formula & symmetry & system & method & result \\
\hline
TiRu3RhAl3 & P4mm & (110) surface, 10.6 Å film & PBEsol & N(E) within ~0.2 eV of EF 0.816 states/eV per atom \\
PrCoGe3 & I4mm & - & PBEsol & N(E) within ~0.2 eV of EF 1.857 states/eV per atom; spin polarization ratio near the Fermi energy 80.31 %; largest single-site spin moment (m_max) 1.997 μB \\
SrAu2Ga2Sn & P-3m1 & - & HSE06 & N(E) within ~0.2 eV of EF 0.310 states/eV per atom \\
Co2PtNi2 & - & (10-11)-oriented film, ~9 Å thick, indexed on the ordered crystal's axes, outermost Co replaced by Fe & r2SCAN & N(E) within ~0.2 eV of EF 0.946 states/eV per atom; spin polarization ratio near the Fermi energy -66.01 %; largest single-site spin moment (m_max) 3.184 μB \\
Sc2O & P-3m1 & - & LDA & N(E) within ~0.2 eV of EF 0.972 states/eV per atom; average vF 2.340 10⁵ m/s \\
(110) SrCa2Au surface & P4mm & slab thickness = 5.3 Å & PBEsol & N(E) within ~0.2 eV of EF 1.018 states/eV per atom \\
(101) Ca5RhPd4 surface & P4/mmm & slab thickness = 10.3 Å & SCAN+rVV10 & N(E) within ~0.2 eV of EF 0.396 states/eV per atom \\
CuHfP2 & P4/nmm & (100) surface, 10.6 Å film & N12 & N(E) within ~0.2 eV of EF 0.348 states/eV per atom \\
Zr5RuCo4 & P4/mmm & (110) surface, 4.5 Å film & r2SCAN+rVV10 & N(E) within ~0.2 eV of EF 0.855 states/eV per atom; largest single-site spin moment (m_max) 1.058 μB \\
HfB & Cmcm & (001) surface, 9.6 Å film & PBEsol & N(E) within ~0.2 eV of EF 0.723 states/eV per atom \\
(100) Ni2CuAl surface & I4/mmm & slab thickness = 5.6 Å & mBEEF & N(E) within ~0.2 eV of EF 0.415 states/eV per atom \\
(010) TiAl2 surface & Pmmn & slab thickness = 9.4 Å & PBEsol & N(E) within ~0.2 eV of EF 0.828 states/eV per atom \\
Ta2W & - & (001)-oriented film, around 10 angstroms thick, outermost tantalum swapped out for titanium & r2SCAN & N(E) within ~0.2 eV of EF 0.792 states/eV per atom \\
CoSe2 (cobalt diselenide) & C2/m & (001)-oriented surface, slab thickness = 8.0 Å & r2SCAN & N(E) within ~0.2 eV of EF 0.373 states/eV per atom \\
(001) Nb2VC2 surface & C2/m & slab thickness = 5.5 Å & r2SCAN & N(E) within ~0.2 eV of EF 0.692 states/eV per atom \\
(10-11) InAu3Sn3 surface & R-3 & slab thickness = 13.1 Å & PBEsol & N(E) within ~0.2 eV of EF 0.421 states/eV per atom \\